Computed values

When the (110) surface of CuGaAl (F-43m) (12.2 Å film) is calculated with DFT-LDA (remark: doubtful: it includes the strain energy of another functional's geometry), the surface energy is 1.36 J/m². We ran DFT (PBEsol) on GeN2OSi(001) (P21, No. 4) (19.3 Å thin film) and found that its surface energy is 1.58 J/m². We ran r2SCAN meta-GGA on Heusler Co2MnTi(110) (Fm-3m, No. 225) (8.3 Å thin film) (remark: doubtful: it includes the strain energy of another functional's geometry) and found that its surface energy is 2.57 J/m². When the (001) facet of GaSb (gallium antimonide) (Pa-3, No. 205) (3.8 Å thin film) is calculated with DFT-LDA (remark: doubtful: it includes the strain energy of another functional's geometry), the surface energy is 0.46 J/m². When GaNbSi2(001) (P21, No. 4) (10.0 Å thin film) is calculated with MACE-MPA-0 (machine-learned potential), the surface energy is 0.86 J/m². We ran DFT (PBE) on AsCu2(100) (P4/nmm, No. 129) (9.6 Å thin film) and found that its surface energy is 0.74 J/m². When Ag3Al(100) (Pmmn, No. 59) (9.2 Å thin film) is calculated with r2SCAN meta-GGA, the surface energy is 0.96 J/m². When Y2O3 (cubic, Ia-3) is measured, the mean surface energy is 1.66 J/m² (surface enthalpy). We ran DFT (PBE) on the (0001) facet of Y2O3 (yttria) (R-3c, No. 167) (7.6 Å thin film) and found that its surface energy is 1.34 J/m².